{"formula": "orthorhombic PbGa2Br4", "sg": "Cmmm", "xc": "r²SCAN+rVV10", "avg. Bader charge (Pb) [e]": 1.19, "avg. Bader charge (Ga) [e]": 0.66, "avg. Bader charge (Br) [e]": -0.63}
{"formula": "tetragonal CaZnBi2", "sg": "P4/nmm", "xc": "r²SCAN+rVV10", "avg. Bader charge (Ca) [e]": 1.39, "avg. Bader charge (Zn) [e]": 0.13, "avg. Bader charge (Bi) [e]": -0.76}
{"formula": "tetragonal Ti9Zn2Al", "sg": "P4/mmm", "xc": "r2SCAN meta-GGA", "avg. Bader charge (Ti) [e]": 0.51, "avg. Bader charge (Zn) [e]": -1.59, "avg. Bader charge (Al) [e]": -1.40}
{"formula": "tetragonal Co2RhPd", "sg": "P4/mmm", "xc": "r2SCAN meta-GGA", "avg. Bader charge (Co) [e]": 0.40, "avg. Bader charge (Rh) [e]": -0.40, "avg. Bader charge (Pd) [e]": -0.40}
{"formula": "La2Ni2Ru", "sg": "C2/c", "xc": "r2SCAN meta-GGA", "avg. Bader charge (La) [e]": 1.18, "avg. Bader charge (Ni) [e]": -0.66, "avg. Bader charge (Ru) [e]": -1.04}
{"formula": "LaYb3S6", "sg": "P21/m", "xc": "r²SCAN+rVV10", "avg. Bader charge (La) [e]": 1.91, "avg. Bader charge (Yb) [e]": 1.86, "avg. Bader charge (S) [e]": -1.25}
{"formula": "cubic La7Zr", "sg": "Fm-3m", "xc": "r2SCAN meta-GGA", "avg. Bader charge (La) [e]": 0.15, "avg. Bader charge (Zr) [e]": -1.07}
{"formula": "orthorhombic La2Sn3Bi3", "sg": "Pmmm", "xc": "r²SCAN+rVV10", "avg. Bader charge (La) [e]": 1.40, "avg. Bader charge (Sn) [e]": -0.40, "avg. Bader charge (Bi) [e]": -0.53}
{"formula": "cubic Sr2VH6", "sg": "Fm-3m", "xc": "r2SCAN meta-GGA", "avg. Bader charge (Sr) [e]": 1.49, "avg. Bader charge (V) [e]": 1.10, "avg. Bader charge (H) [e]": -0.68}
{"formula": "cubic NiHg", "sg": "Pm-3m", "xc": "r2SCAN meta-GGA", "avg. Bader charge (Ni) [e]": 0.17, "avg. Bader charge (Hg) [e]": -0.17}
{"formula": "orthorhombic CdBeTe2", "sg": "Pna21", "xc": "r²SCAN+rVV10", "avg. Bader charge (Cd) [e]": 0.59, "avg. Bader charge (Be) [e]": 1.55, "avg. Bader charge (Te) [e]": -1.07}
{"formula": "Cs2Mg3Te4", "sg": "Ibam", "xc": "r²SCAN+rVV10", "avg. Bader charge (Cs) [e]": 0.79, "avg. Bader charge (Mg) [e]": 1.60, "avg. Bader charge (Te) [e]": -1.60}
{"formula": "tetragonal Dy5Ni2Sb", "sg": "I4/mcm", "xc": "r2SCAN meta-GGA", "avg. Bader charge (Dy) [e]": 1.16, "avg. Bader charge (Ni) [e]": -1.88, "avg. Bader charge (Sb) [e]": -2.03}
{"formula": "orthorhombic Co4NiPt", "sg": "Pmmm", "xc": "r2SCAN meta-GGA", "avg. Bader charge (Co) [e]": 0.21, "avg. Bader charge (Ni) [e]": -0.13, "avg. Bader charge (Pt) [e]": -0.69}
{"formula": "orthorhombic LaY2Au2Zn2Si4", "sg": "Immm", "xc": "r2SCAN meta-GGA", "avg. Bader charge (La) [e]": 1.44, "avg. Bader charge (Y) [e]": 1.72, "avg. Bader charge (Au) [e]": -0.94, "avg. Bader charge (Zn) [e]": -0.56, "avg. Bader charge (Si) [e]": -0.47}
{"formula": "orthorhombic NiSnAs", "sg": "Pmn21", "xc": "r2SCAN meta-GGA", "avg. Bader charge (Ni) [e]": -0.22, "avg. Bader charge (Sn) [e]": 0.52, "avg. Bader charge (As) [e]": -0.30}
{"formula": "monoclinic Cs2HgIBr3", "sg": "P21/m", "xc": "r²SCAN+rVV10", "avg. Bader charge (Cs) [e]": 0.85, "avg. Bader charge (Hg) [e]": 0.56, "avg. Bader charge (I) [e]": -0.45, "avg. Bader charge (Br) [e]": -0.60}
{"formula": "tetragonal K2BaSnTe4", "sg": "I-42m", "xc": "r²SCAN+rVV10", "avg. Bader charge (K) [e]": 0.79, "avg. Bader charge (Ba) [e]": 1.41, "avg. Bader charge (Sn) [e]": 0.76, "avg. Bader charge (Te) [e]": -0.94}
{"formula": "orthorhombic Sr3Pd2Ag2Ge4", "sg": "Immm", "xc": "r2SCAN meta-GGA", "avg. Bader charge (Sr) [e]": 1.42, "avg. Bader charge (Pd) [e]": -0.62, "avg. Bader charge (Ag) [e]": -0.61, "avg. Bader charge (Ge) [e]": -0.45}
{"formula": "hexagonal PdAg6Au", "sg": "P-6m2", "xc": "r2SCAN meta-GGA", "avg. Bader charge (Pd) [e]": -0.24, "avg. Bader charge (Ag) [e]": 0.09, "avg. Bader charge (Au) [e]": -0.33}
{"formula": "monoclinic TlHfS2Cl", "sg": "P21/m", "xc": "r²SCAN+rVV10", "avg. Bader charge (Tl) [e]": 0.71, "avg. Bader charge (Hf) [e]": 2.29, "avg. Bader charge (S) [e]": -1.16, "avg. Bader charge (Cl) [e]": -0.68}
{"formula": "orthorhombic Ta2NiRh5", "sg": "Pbam", "xc": "r2SCAN meta-GGA", "avg. Bader charge (Ta) [e]": 1.56, "avg. Bader charge (Ni) [e]": -0.18, "avg. Bader charge (Rh) [e]": -0.59}
{"formula": "cubic ZnMnCr4S8", "sg": "F-43m", "xc": "r2SCAN meta-GGA", "avg. Bader charge (Zn) [e]": 0.98, "avg. Bader charge (Mn) [e]": 1.24, "avg. Bader charge (Cr) [e]": 1.43, "avg. Bader charge (S) [e]": -0.99}
{"formula": "Sc3Nb2WC6", "sg": "C2/m", "xc": "r2SCAN meta-GGA", "avg. Bader charge (Sc) [e]": 1.72, "avg. Bader charge (Nb) [e]": 1.94, "avg. Bader charge (W) [e]": 1.85, "avg. Bader charge (C) [e]": -1.81}